Task: estimate the r2SCAN, static, by perturbation theory result for triclinic CsMg6Al5Te14 (P1).
Answer: static d for like polarisations in the best direction 23.91 pm/V and powder's static d 15.31 pm/V